According to MACE-MPA-0 (machine-learned potential), Ru3Cd2O8 in C2/m has a bulk modulus of 113 GPa.
According to PET-OMat-S (machine-learned potential), Al6Ru5 in Immm has a bulk modulus of 167 GPa.
At the PET-OMat-S (machine-learned potential) level, Ni5V in C2/m shows a bulk modulus of 201 GPa.
According to r²SCAN, LiRh7 in Fm-3m has a bulk modulus of 242 GPa.
At the GGA-PBEsol level, Nb3Ba4LiO12 in Im-3m shows a bulk modulus of 133 GPa.
At the HSE06+D3(BJ) level, C6H8Br4Hg2N2 in P-1 (on the lattice of C6H8Cl4Hg2N2) shows a bulk modulus of 20 GPa.
At the r²SCAN+rVV10 level, SnCaBr4 in C2/m shows a bulk modulus of 16 GPa.
According to HISS, Mn2C in P63/mmc (using the Mn2N cell parameters) has a bulk modulus of 291 GPa.
According to SevenNet-l3i5 (machine-learned potential), PdPtCoY4 in P2/m has a bulk modulus of 71 GPa.
At the LDA level, 1T-NbSe2 shows a bulk modulus of 55 GPa. Measurements on NbSe2 (P63/mmc) find a bulk modulus of 41 GPa.
At the GGA-PBEsol level, Fe3RuTa4 in P4/mmm shows a bulk modulus of 245 GPa.
At the MACE-MPA-0 (machine-learned potential) level, SnAu3 in Pmmn shows a bulk modulus of 93 GPa.